Computed values

| Compound | System | Method | Remark | net GPC (Ru, 300 °C) [atoms/nm²] | net GPC (Ru, 400 °C) [atoms/nm²] |
|---|---|---|---|---|---|
| thermal ALD of Ru on Ru(10-11) from Ru(dmbd)(CO)3, then H2O | doses: 10 Pa for 2 s then 100 Pa for 10 s, with 5 s purges, dmbd: 2,3-dimethylbutadiene | a mean-field microkinetic model on r2SCAN+rVV10//rev-vdW-DF2 (worse than guessing on published processes) | this model missed its lab check; the precursor already loosens a ligand as it lands; the model has no sink for the precursor's carbon, so any that stays limits growth; self-limited growth | 2.5 | 3.8 |